Calculated properties

crystal, space group, case, theory, remark, result
Al3PtWTi, "Amm2, No. 38", -, SevenNet-0 (machine-learned potential), -, lowest optical phonon at the zone centre (negative if imaginary) 72.45 cm⁻¹
CGe2Si5, "P3m1, No. 156", under +1.5% shear between [11-20] and [1-100], r2SCAN, without LO-TO splitting, top optical phonon 636 cm⁻¹
AlHf2N3, "Immm, No. 71", -, LDA, -, density of states within about 0.2 eV of the Fermi level 0.229 states/eV per atom
β-AlCo, -, -, HSE06, -, density of states within about 0.4 eV of the Fermi level 0.261 states/eV per atom; highest zone-centre vibration of the computed cell 406.4 cm⁻¹
V2NbHfN4, "P3m1, No. 156", -, SevenNet-l3i5 (machine-learned potential), doubtful: it relaxed to a cell whose proportions differ from the given one's by over 8%, energy of formation -1.15 eV per atom
Ba2FeLi, R3m, -, LDA, -, largest spin moment on one atom 2.480 μB
GaAuS2, "I-42d, No. 122", -, r2SCAN, -, computed band gap 0.36 eV
FeO2, "P42nm, No. 102", +1.6% [100] uniaxial strain, mTASK, -, largest spin moment on one atom 3.410 μB
Al3ZnSc2, "R-3m, No. 166", +0.75% (0001) biaxial strain, PBEsol, -, lowest optical phonon at the zone centre (negative if imaginary) 114.2 cm⁻¹
HgKRbSe, "I-4m2, No. 119", -, r2SCAN+D4, -, mean electronic relative permittivity 5.531; long-wavelength refractive index (mean over directions) 2.352; birefringence (extraordinary less ordinary index) -0.001
BiCuO2, "C2/m, No. 12", -, HSE06, -, volume 17.7 Å³ per atom
Ti3Si4C7, "R3m, No. 160", +2% (10-10) biaxial strain, DD-r2SCANH, -, computed band gap 1.23 eV